Relaxed structures from a DFT study of CH3CH2OH adsorbed on Mo(110) precovered with 2.9 (CH3)3CN per nm²

They can include metastable forms and reference structures, such as a clean host or a free molecule. Learned potentials proposed many of the starting structures, and made any amorphous part.

A slab (C22H51Mo100N5O), relaxed in rev-vdW-DF2 with the first 50 atoms held:
179
Lattice="13.6343 0 0 -4.5448 12.8545 0 0 0 25" pbc="T T F"
Mo 0 0 6
Mo 2.727 0 6
Mo 5.454 0 6
Mo 8.181 0 6
Mo 10.907 0 6
Mo -0.909 2.571 6
Mo 1.818 2.571 6
Mo 4.545 2.571 6
Mo 7.272 2.571 6
Mo 9.998 2.571 6
Mo -1.818 5.142 6
Mo 0.909 5.142 6
Mo 3.636 5.142 6
Mo 6.363 5.142 6
Mo 9.089 5.142 6
Mo -2.727 7.713 6
Mo 0 7.713 6
Mo 2.727 7.713 6
Mo 5.454 7.713 6
Mo 8.181 7.713 6
Mo -3.636 10.284 6
Mo -0.909 10.284 6
Mo 1.818 10.284 6
Mo 4.545 10.284 6
Mo 7.272 10.284 6
Mo 0.909 1.286 8.226
Mo 3.636 1.286 8.226
Mo 6.363 1.286 8.226
Mo 9.089 1.286 8.226
Mo 11.816 1.286 8.226
Mo 0 3.856 8.226
Mo 2.727 3.856 8.226
Mo 5.454 3.856 8.226
Mo 8.181 3.856 8.226
Mo 10.907 3.856 8.226
Mo -0.909 6.427 8.226
Mo 1.818 6.427 8.226
Mo 4.545 6.427 8.226
Mo 7.272 6.427 8.226
Mo 9.999 6.427 8.226
Mo -1.818 8.998 8.226
Mo 0.909 8.998 8.226
Mo 3.636 8.998 8.226
Mo 6.363 8.998 8.226
Mo 9.089 8.998 8.226
Mo -2.727 11.569 8.226
Mo 0 11.569 8.226
Mo 2.727 11.569 8.226
Mo 5.454 11.569 8.226
Mo 8.181 11.569 8.226
Mo 1.822 2.576 10.394
Mo 10.016 2.576 10.437
Mo 11.81 5.122 10.415
Mo 5.465 7.713 10.447
Mo -3.63 10.294 10.443
Mo 1.83 10.275 10.393
Mo 7.279 10.262 10.439
Mo 2.725 0.012 10.457
Mo 8.184 0.012 10.466
Mo 13.63 0 10.464
Mo -0.91 2.572 10.466
Mo 4.536 2.574 10.462
Mo 7.285 2.561 10.463
Mo 0.903 5.135 10.478
Mo 3.644 5.147 10.482
Mo 6.355 5.128 10.453
Mo 9.088 5.133 10.467
Mo -2.722 7.714 10.477
Mo -0.005 7.704 10.47
Mo 2.74 7.719 10.474
Mo 8.176 7.715 10.479
Mo -0.902 10.282 10.462
Mo 4.537 10.286 10.451
Mo 0.92 12.847 10.46
Mo 6.363 12.85 10.485
Mo 0.934 1.315 12.612
Mo 3.625 1.274 12.579
Mo 6.332 1.292 12.648
Mo 11.767 1.282 12.646
Mo 5.517 3.841 12.642
Mo 0.017 3.886 12.562
Mo 8.178 3.868 12.567
Mo 1.815 6.433 12.603
Mo 10.095 6.371 12.564
Mo 0.931 9.033 12.638
Mo 3.629 8.971 12.588
Mo 6.327 9.019 12.618
Mo -2.673 11.508 12.594
Mo 2.708 11.53 12.626
Mo 5.518 11.513 12.578
Mo 0.01 11.566 12.565
Mo 9.081 1.235 12.671
Mo 2.735 3.815 12.652
Mo 10.919 3.836 12.674
Mo -0.901 6.448 12.666
Mo 4.534 6.398 12.669
Mo 7.3 6.45 12.671
Mo -1.848 9.014 12.651
Mo 9.087 9.011 12.673
Mo 8.218 11.591 12.657
N 7.666 0.27 13.945
N 13.221 0.379 13.929
N -0.433 8.079 13.945
N 4.118 4.741 13.954
N 7.679 8.095 13.953
H 10.516 2.619 14.832
O 10.912 3.522 14.964
H -3.449 11.476 15.226
C 7.658 0.089 15.429
H 1.98 0.158 15.408
C 13.443 0.384 15.41
H 0.798 2.315 15.356
C 4.078 4.65 15.449
C -0.378 8.073 15.437
C 7.648 8.195 15.445
H 3.587 10.809 15.427
H 1.297 11.753 15.441
H 5.011 11.884 15.367
H 5.142 2.757 15.536
H 2.721 2.965 15.496
H 1.383 6.831 15.476
H 5.462 8.4 15.485
H 1.745 8.578 15.542
H 6.346 9.933 15.465
H 8.821 10.019 15.495
H 5.549 0.638 15.647
H 6.211 4.18 15.563
H 1.894 4.545 15.555
H -0.948 5.977 15.609
H 7.043 6.1 15.583
H -2.316 7.123 15.624
H 9.786 8.534 15.645
H -1.872 9.652 15.635
H -0.195 10.236 15.61
H 9.063 4.095 15.745
H 10.351 5.316 15.71
H 3.403 6.707 15.681
H 7.492 11.604 15.749
C -3.456 12.455 15.74
H 9.254 1.484 15.844
H 7.635 2.24 15.761
H 12.708 2.414 15.761
H 5.155 6.491 15.788
C 4.006 11.755 15.808
H 11.33 0.37 15.884
C -0.014 1.823 15.91
C 5.25 3.781 15.926
C 2.778 3.987 15.905
C 10.136 4.267 15.935
H 8.757 6.406 15.89
C 1.053 7.796 15.896
C 6.357 8.909 15.87
C 8.841 9.015 15.938
C 1.684 12.669 15.915
C -1.286 6.963 15.975
C -0.848 9.43 15.976
C 8.191 1.355 16.103
C 4.194 6.046 16.057
C 7.747 6.798 16.056
C 7.681 12.625 16.106
H -3.367 12.269 16.824
H 4.118 11.677 16.902
H 0.243 1.825 16.983
H 5.277 3.739 17.027
H 2.741 3.922 17.005
H 1.113 7.732 16.994
H 6.287 8.968 16.969
H 8.822 9.116 17.037
H 1.668 12.535 17.009
H 7.551 6.822 17.141
H -1.282 6.952 17.077
H -0.834 9.433 17.078
H 8.111 1.279 17.2
H 4.127 6.002 17.157
H 7.827 12.598 17.198
C 10.542 3.91 17.351
H 11.608 4.12 17.514
H 10.358 2.848 17.568
H 9.955 4.511 18.064

A slab (C22H51Mo100N5O), relaxed in rev-vdW-DF2 with the first 50 atoms held:
179
Lattice="13.6343 0 0 -4.5448 12.8545 0 0 0 25" pbc="T T F"
Mo 0 0 6
Mo 2.727 0 6
Mo 5.454 0 6
Mo 8.181 0 6
Mo 10.907 0 6
Mo -0.909 2.571 6
Mo 1.818 2.571 6
Mo 4.545 2.571 6
Mo 7.272 2.571 6
Mo 9.998 2.571 6
Mo -1.818 5.142 6
Mo 0.909 5.142 6
Mo 3.636 5.142 6
Mo 6.363 5.142 6
Mo 9.089 5.142 6
Mo -2.727 7.713 6
Mo 0 7.713 6
Mo 2.727 7.713 6
Mo 5.454 7.713 6
Mo 8.181 7.713 6
Mo -3.636 10.284 6
Mo -0.909 10.284 6
Mo 1.818 10.284 6
Mo 4.545 10.284 6
Mo 7.272 10.284 6
Mo 0.909 1.286 8.226
Mo 3.636 1.286 8.226
Mo 6.363 1.286 8.226
Mo 9.089 1.286 8.226
Mo 11.816 1.286 8.226
Mo 0 3.856 8.226
Mo 2.727 3.856 8.226
Mo 5.454 3.856 8.226
Mo 8.181 3.856 8.226
Mo 10.907 3.856 8.226
Mo -0.909 6.427 8.226
Mo 1.818 6.427 8.226
Mo 4.545 6.427 8.226
Mo 7.272 6.427 8.226
Mo 9.999 6.427 8.226
Mo -1.818 8.998 8.226
Mo 0.909 8.998 8.226
Mo 3.636 8.998 8.226
Mo 6.363 8.998 8.226
Mo 9.089 8.998 8.226
Mo -2.727 11.569 8.226
Mo 0 11.569 8.226
Mo 2.727 11.569 8.226
Mo 5.454 11.569 8.226
Mo 8.181 11.569 8.226
Mo 8.19 0.015 10.449
Mo 3.645 5.129 10.395
Mo 9.09 5.144 10.395
Mo -0.006 7.698 10.44
Mo -0.882 10.285 10.437
Mo 7.29 10.293 10.422
Mo 0.905 12.844 10.441
Mo 9.086 12.83 10.425
Mo 2.716 0.004 10.459
Mo -0.9 2.562 10.468
Mo 1.808 2.569 10.467
Mo 4.55 2.565 10.483
Mo 7.279 2.561 10.473
Mo 9.996 2.579 10.462
Mo 0.913 5.141 10.462
Mo 6.365 5.139 10.474
Mo 11.804 5.145 10.463
Mo -2.726 7.725 10.467
Mo 2.727 7.71 10.479
Mo 5.451 7.731 10.474
Mo 8.179 7.713 10.486
Mo -3.636 10.287 10.471
Mo 1.82 10.282 10.476
Mo 4.552 10.287 10.479
Mo 6.375 12.846 10.455
Mo 11.824 1.307 12.55
Mo 3.741 1.237 12.613
Mo 0.932 1.314 12.645
Mo 2.747 3.861 12.649
Mo 5.37 3.905 12.613
Mo 8.224 3.874 12.635
Mo 10.92 3.88 12.586
Mo 7.34 6.342 12.601
Mo -0.827 6.396 12.602
Mo 1.828 6.445 12.574
Mo 4.518 6.378 12.639
Mo -1.811 8.989 12.611
Mo 6.38 8.978 12.647
Mo 2.73 11.543 12.631
Mo -2.721 11.61 12.562
Mo -0.029 11.597 12.631
Mo 5.439 11.563 12.559
Mo 6.39 1.311 12.664
Mo 9.126 1.259 12.65
Mo -0.013 3.883 12.662
Mo 10.001 6.419 12.651
Mo 0.909 8.999 12.665
Mo 3.682 8.957 12.693
Mo 9.042 9.017 12.658
Mo 8.197 11.553 12.669
N 7.763 2.276 13.945
N 10.448 8.032 13.928
N 1.306 10.63 13.935
N 1.361 2.916 13.953
N 5.081 7.932 13.953
H 7.213 6.707 14.926
O 8.236 11.737 14.99
H 8.996 12.368 14.953
H -0.877 7.349 15.092
H 8.315 4.617 15.204
H 5.818 5.607 15.225
H 5.877 3.641 15.301
H -1.979 9.968 15.316
H 3.36 11.618 15.343
H 3.287 1.729 15.432
C 7.744 2.521 15.422
C 1.454 2.904 15.443
C 5.34 7.71 15.411
C 10.683 8 15.404
H 3.415 9.86 15.351
C 1.414 10.627 15.422
H 11.538 0.499 15.462
H 9.684 3.52 15.516
H 3.158 4.257 15.521
H -2.028 6.037 15.476
C 6.307 6.535 15.55
H 1.338 8.45 15.527
H 6.898 9.232 15.491
H 6.27 11.737 15.528
H 1.812 0.748 15.591
H 1.572 5.075 15.603
H 3.573 6.474 15.638
H 0.98 12.753 15.556
H 9.262 1.002 15.745
H -0.483 1.937 15.669
H 5.662 1.927 15.7
H -0.552 3.707 15.732
C -1.757 7.081 15.706
C 8.63 3.724 15.769
H 9.255 6.41 15.784
H -0.218 9.256 15.81
H 9.953 10.006 15.794
C 2.893 10.725 15.783
H -0.446 11.717 15.75
C 7.17 12.313 15.792
C 2.284 1.697 15.899
C 6.306 2.8 15.874
C 2.136 4.187 15.933
C -2.744 9.438 15.907
C 0.043 2.83 16.038
H 8.586 8.059 15.95
C 5.975 8.961 16.034
C 0.856 9.323 15.996
H 5.296 9.82 15.986
C 0.625 11.81 15.994
H 7.598 0.459 16.09
C 9.466 7.43 16.131
C 8.29 1.302 16.168
C 4.056 7.317 16.153
H 3.336 8.137 16.211
H 6.66 6.411 16.587
H 8.562 3.956 16.845
H -1.458 7.138 16.766
H 6.269 3.062 16.945
H 3.052 10.731 16.875
H 2.412 1.695 16.994
H 2.203 4.197 17.033
H -2.448 9.446 16.968
H 0.086 2.798 17.139
H 6.229 8.777 17.091
H 1.022 9.276 17.085
H 0.733 11.857 17.091
H 8.427 1.539 17.235
H 4.299 7.005 17.183
H 9.654 7.397 17.217
C 7.498 12.222 17.267
H 8.404 12.798 17.508
H 7.657 11.177 17.567
H 6.666 12.634 17.859

A slab (C22H51Mo100N5O), relaxed in rev-vdW-DF2 with the first 50 atoms held:
179
Lattice="13.6343 0 0 -4.5448 12.8545 0 0 0 25" pbc="T T F"
Mo 0 0 6
Mo 2.727 0 6
Mo 5.454 0 6
Mo 8.181 0 6
Mo 10.907 0 6
Mo -0.909 2.571 6
Mo 1.818 2.571 6
Mo 4.545 2.571 6
Mo 7.272 2.571 6
Mo 9.998 2.571 6
Mo -1.818 5.142 6
Mo 0.909 5.142 6
Mo 3.636 5.142 6
Mo 6.363 5.142 6
Mo 9.089 5.142 6
Mo -2.727 7.713 6
Mo 0 7.713 6
Mo 2.727 7.713 6
Mo 5.454 7.713 6
Mo 8.181 7.713 6
Mo -3.636 10.284 6
Mo -0.909 10.284 6
Mo 1.818 10.284 6
Mo 4.545 10.284 6
Mo 7.272 10.284 6
Mo 0.909 1.286 8.226
Mo 3.636 1.286 8.226
Mo 6.363 1.286 8.226
Mo 9.089 1.286 8.226
Mo 11.816 1.286 8.226
Mo 0 3.856 8.226
Mo 2.727 3.856 8.226
Mo 5.454 3.856 8.226
Mo 8.181 3.856 8.226
Mo 10.907 3.856 8.226
Mo -0.909 6.427 8.226
Mo 1.818 6.427 8.226
Mo 4.545 6.427 8.226
Mo 7.272 6.427 8.226
Mo 9.999 6.427 8.226
Mo -1.818 8.998 8.226
Mo 0.909 8.998 8.226
Mo 3.636 8.998 8.226
Mo 6.363 8.998 8.226
Mo 9.089 8.998 8.226
Mo -2.727 11.569 8.226
Mo 0 11.569 8.226
Mo 2.727 11.569 8.226
Mo 5.454 11.569 8.226
Mo 8.181 11.569 8.226
Mo 1.822 2.582 10.447
Mo 4.54 2.558 10.444
Mo 7.259 2.589 10.442
Mo 9.99 2.571 10.435
Mo 12.716 2.56 10.441
Mo 9.081 5.137 10.447
Mo 2.735 7.739 10.418
Mo -0.913 10.285 10.398
Mo 7.274 10.266 10.424
Mo 2.72 0.001 10.475
Mo 5.457 0.004 10.47
Mo 8.169 0.012 10.46
Mo 13.622 0.002 10.478
Mo 0.907 5.144 10.473
Mo 3.632 5.138 10.465
Mo 6.375 5.132 10.475
Mo 11.806 5.131 10.471
Mo 0.004 7.726 10.472
Mo 5.466 7.712 10.466
Mo 8.185 7.729 10.457
Mo 10.899 7.708 10.482
Mo -3.634 10.283 10.479
Mo 1.817 10.283 10.462
Mo 4.556 10.278 10.454
Mo 6.364 12.844 10.455
Mo 4.459 6.427 12.519
Mo 5.452 11.597 12.543
Mo 3.556 1.343 12.598
Mo 9.078 1.281 12.564
Mo 11.758 1.347 12.622
Mo 2.755 3.829 12.649
Mo 8.229 3.815 12.617
Mo 10.926 3.892 12.592
Mo -0.915 6.443 12.599
Mo 1.821 6.427 12.649
Mo 0.915 8.974 12.581
Mo 3.609 9.027 12.633
Mo 6.383 8.964 12.628
Mo -2.633 11.536 12.597
Mo 2.774 11.524 12.643
Mo -0.009 11.553 12.634
Mo 8.192 11.592 12.64
Mo 6.322 1.237 12.659
Mo 0.88 1.277 12.666
Mo 5.461 3.814 12.675
Mo 0.013 3.877 12.657
Mo 7.236 6.383 12.664
Mo 10.012 6.453 12.659
Mo -1.817 9.047 12.665
Mo 9.029 9.03 12.656
N 13.062 0.383 13.938
N 1.402 12.432 13.944
N 6.875 4.744 13.952
N 1.407 4.835 13.96
N 10.449 8.096 13.955
O 5.033 8.844 14.614
H 5.281 7.894 14.757
C 12.984 0.343 15.427
H 5.72 2.817 15.449
C 6.9 4.641 15.443
C 1.451 4.985 15.445
H 3.412 5.95 15.444
H 2.044 7.09 15.418
H 0.471 10.348 15.444
H 7.728 11.134 15.416
C 1.306 12.363 15.432
H 4.434 1.175 15.5
H -0.609 2.518 15.546
H 8.238 2.926 15.472
H 9.087 4.475 15.483
H -0.262 6.291 15.499
C 10.53 8.166 15.45
H -0.919 8.308 15.533
H -1.759 9.877 15.471
H 2.241 10.404 15.515
H -0.866 12.421 15.53
H 6.442 12.359 15.524
H 11.399 1.824 15.614
H 11.204 6.097 15.597
H 7.477 6.745 15.606
H 8.396 8.598 15.601
H 9.446 10.032 15.615
H 4.763 10.613 15.582
H -3.421 11.95 15.603
H 1.463 0.831 15.682
H 7.086 1.276 15.747
H 2.927 3.398 15.659
H 4.77 4.301 15.671
H -0.683 4.571 15.685
H 3.45 12.611 15.714
C 2.398 6.131 15.836
H 9.467 6.332 15.848
C 4.537 0.151 15.898
C 12.442 1.681 15.946
H 1.257 2.862 15.871
C 5.716 3.806 15.93
C 8.204 3.952 15.872
H 5.751 6.405 15.918
C -1.807 8.855 15.887
C 5.129 9.615 15.864
C 1.324 10.895 15.875
C 7.459 12.103 15.863
C 0.747 0.056 15.992
C 0.055 5.339 15.958
C 10.454 6.761 16.045
C 9.354 8.999 15.97
C 7.056 0.223 16.054
C 1.95 3.683 16.077
C 6.778 6.035 16.07
H 6.194 9.686 16.125
H 3.267 8.855 16.674
H 2.451 6.223 16.934
H 4.487 0.197 16.998
H 12.47 1.714 17.047
H 5.752 3.666 17.024
H 8.276 3.898 16.972
H -1.76 8.925 16.987
C 4.315 8.988 16.973
H 1.277 10.82 16.975
H 7.454 12 16.962
H 0.73 0.006 17.093
H 0.051 5.468 17.053
H 10.607 6.788 17.137
H 9.338 9.006 17.073
H 7.009 0.18 17.155
H 2.05 3.794 17.17
H 6.967 6.001 17.156
H 4.723 8.011 17.271
H 4.34 9.647 17.854

A slab (C22H51Mo100N5O), relaxed in rev-vdW-DF2 with the first 50 atoms held:
179
Lattice="13.6343 0 0 -4.5448 12.8545 0 0 0 25" pbc="T T F"
Mo 0 0 6
Mo 2.727 0 6
Mo 5.454 0 6
Mo 8.181 0 6
Mo 10.907 0 6
Mo -0.909 2.571 6
Mo 1.818 2.571 6
Mo 4.545 2.571 6
Mo 7.272 2.571 6
Mo 9.998 2.571 6
Mo -1.818 5.142 6
Mo 0.909 5.142 6
Mo 3.636 5.142 6
Mo 6.363 5.142 6
Mo 9.089 5.142 6
Mo -2.727 7.713 6
Mo 0 7.713 6
Mo 2.727 7.713 6
Mo 5.454 7.713 6
Mo 8.181 7.713 6
Mo -3.636 10.284 6
Mo -0.909 10.284 6
Mo 1.818 10.284 6
Mo 4.545 10.284 6
Mo 7.272 10.284 6
Mo 0.909 1.286 8.226
Mo 3.636 1.286 8.226
Mo 6.363 1.286 8.226
Mo 9.089 1.286 8.226
Mo 11.816 1.286 8.226
Mo 0 3.856 8.226
Mo 2.727 3.856 8.226
Mo 5.454 3.856 8.226
Mo 8.181 3.856 8.226
Mo 10.907 3.856 8.226
Mo -0.909 6.427 8.226
Mo 1.818 6.427 8.226
Mo 4.545 6.427 8.226
Mo 7.272 6.427 8.226
Mo 9.999 6.427 8.226
Mo -1.818 8.998 8.226
Mo 0.909 8.998 8.226
Mo 3.636 8.998 8.226
Mo 6.363 8.998 8.226
Mo 9.089 8.998 8.226
Mo -2.727 11.569 8.226
Mo 0 11.569 8.226
Mo 2.727 11.569 8.226
Mo 5.454 11.569 8.226
Mo 8.181 11.569 8.226
Mo 2.721 0.023 10.437
Mo -1.795 5.159 10.41
Mo -0.018 7.71 10.437
Mo 8.176 7.702 10.394
Mo 9.08 12.845 10.447
Mo 3.632 12.852 10.39
Mo 10.901 0 10.467
Mo 1.827 2.571 10.481
Mo 4.542 2.574 10.451
Mo 7.265 2.57 10.483
Mo 9.992 2.584 10.466
Mo 12.723 2.567 10.476
Mo 6.356 5.137 10.489
Mo 9.091 5.144 10.481
Mo 0.914 5.15 10.465
Mo 3.643 5.152 10.453
Mo -2.725 7.708 10.466
Mo 2.712 7.726 10.456
Mo 5.461 7.71 10.459
Mo -3.633 10.284 10.463
Mo -0.91 10.286 10.485
Mo 1.812 10.271 10.466
Mo 4.535 10.289 10.459
Mo 7.273 10.27 10.459
Mo 0.921 12.852 10.45
Mo 9.975 6.405 12.548
Mo 9.062 1.228 12.63
Mo 11.889 1.25 12.628
Mo 3.682 1.265 12.612
Mo 6.366 1.314 12.578
Mo 10.925 3.839 12.635
Mo -0.108 3.906 12.581
Mo 1.813 6.409 12.563
Mo 4.472 6.453 12.629
Mo -1.771 8.998 12.65
Mo 3.667 8.989 12.642
Mo 6.377 9.012 12.571
Mo 9.063 8.969 12.61
Mo -0.061 11.619 12.575
Mo 2.757 11.594 12.627
Mo 5.442 11.584 12.583
Mo 8.132 11.621 12.604
Mo 0.921 1.275 12.678
Mo 2.698 3.829 12.665
Mo 8.227 3.814 12.693
Mo 5.491 3.898 12.683
Mo -0.914 6.439 12.673
Mo 7.27 6.435 12.653
Mo 0.912 9.043 12.673
Mo -2.755 11.547 12.651
N 9.661 2.773 13.939
N -3.238 9.924 13.929
N 2.329 10.001 13.946
N 2.339 2.173 13.954
N 5.836 5.59 13.961
H -0.528 7.569 14.905
O -0.97 6.684 14.967
H 11.268 0.982 15.167
H 8.889 11.696 15.23
H 3.697 0.326 15.424
C 2.384 2.06 15.445
C 9.833 2.611 15.416
H 12.003 2.612 15.355
C 5.829 5.759 15.449
H 4.497 7.465 15.448
H 9.148 8.011 15.364
C -3.463 9.923 15.409
C 2.328 10.167 15.431
H 8.002 10.161 15.41
H 0.468 11.288 15.374
H 1.925 12.317 15.423
H 1.155 0.275 15.456
H 4.565 1.867 15.49
H 3.641 5.914 15.523
H 7.953 6.252 15.527
H 6.875 7.667 15.459
H 4.203 11.277 15.476
H 8.824 0.692 15.566
H 10.594 4.636 15.644
H 0.243 1.781 15.697
C 11.188 1.955 15.698
H 7.727 2.079 15.711
H 3.132 4.082 15.659
H -0.575 4.826 15.684
H -2.756 7.88 15.739
H 2.234 8.008 15.739
H 4.409 9.527 15.673
C 8.895 10.715 15.741
H 5.13 3.738 15.821
H 1.373 3.923 15.821
H 6.891 3.907 15.805
H 0.804 5.951 15.774
H 0.659 8.851 15.826
C 1.478 11.386 15.809
H -2.047 11.548 15.755
C 1.18 1.26 15.94
C 3.673 1.337 15.856
H 8.85 4.49 15.93
C -0.283 5.856 15.939
C 4.531 6.452 15.879
C 6.992 6.655 15.882
C 9.979 8.486 15.906
H -1.349 9.923 15.877
C 3.763 10.377 15.937
C 8.727 1.709 15.981
C 2.332 3.452 16.064
C 9.814 3.991 16.084
C 5.958 4.393 16.117
C 1.728 8.918 16.09
C -2.241 10.526 16.105
H 11.322 1.754 16.774
H 8.81 10.899 16.825
H 1.375 11.473 16.904
H 1.228 1.111 17.032
H 3.737 1.249 16.954
H 4.482 6.538 16.977
H 7.032 6.738 16.982
H 9.738 8.482 16.983
H 3.769 10.501 17.032
H 8.801 1.647 17.079
H 2.441 3.404 17.161
H 9.99 3.9 17.168
H 5.958 4.485 17.216
H 1.808 8.977 17.187
H -2.384 10.548 17.198
C -0.685 6.224 17.353
H -1.768 6.108 17.496
H -0.411 7.264 17.587
H -0.165 5.567 18.067
